DFT (PBEsol) run on Sr4Sn3Si in Pmm2, #25, uniaxially strained by +3% along [001] finished: atomic volume = 32.6 A^3/atom
SevenNet-0 (machine-learned potential) run on BiInTeSe in R3m (remark: doubtful: it relaxed to a cell whose proportions differ from the given one's by over 8%) finished: formation energy from the elements = -0.34 eV/atom
DFT (PBEsol) run on MnPt4CoNi3 in Imm2, #44, ε_biax = +3% in the (001) plane, all other strains zero finished: average nearest-neighbor distance = 2.590 angstrom, shortest Ni nearest-neighbour distance = 2.476 angstrom, longest Ni–X distance (X = first-shell neighbor) = 2.819 angstrom
DFT (PBEsol) run on Cs2HfClBr5 in I4mm, #107 (remark: doubtful) finished: conduction-band effective mass = 1.37 m₀